Computed values

CaZr(AsO4)2 [I-4m2]
functional: r2SCAN
shear modulus: 66 GPa
Young's modulus: 173 GPa